DFT results

Calculations on one Ar atom in amorphous Zr2Al2O7 (at one cell's bottleneck, in a ring of 2 Al, 3 Zr and 5 O atoms, centred 1.29 Å from the nearest atom of the undisturbed glass, closest contact Ar to O 2.43 Å, at the transition state) with r²SCAN+rVV10 (remark: a learned potential made the glass; bonds of the glass change; a lower path may be missing) yield a Bader charge of Ar of -0.08 e, a largest displacement of an atom of the glass of 1.26 Å, a strain energy of the glass of 3.24 eV and a strain energy that stays once the gas is removed of 0.06 eV. Calculations on one Ar atom in a-MgSiO3 (static structure, most stable location in one simulation box, center-to-nearest-atom distance in undisturbed glass: 2.56 Å, shortest contact: Ar···Mg 2.56 Å) with r²SCAN+rVV10 (remark: a learned potential made the glass; bonds of the glass change) yield a Bader charge of Ar of -0.02 e, a largest displacement of an atom of the glass of 0.69 Å and a strain energy of the glass of 0.10 eV.